Simulation summary

Q: What does r2SCAN give for the 12 O atoms (those within 4 Å of the defect) at interstitial H (charge -1; as H on metal; nearest metals Zn at 1.8 Å, In at 1.8 Å, In at 2.8 Å, Ga at 2.9 Å and In at 3.0 Å) in amorphous In-Ga-Zn oxide (In:Ga:Zn = 4:1:1) (remark: not checked against measurements; a learned potential made the glass; usually not the lowest form at this charge; without the cell's charged background, about 0.2 eV higher per unit of positive charge)?
A: The average initial-state O 1s core-level binding energy shift relative to the same atoms in the defect-free structure is -0.09 eV.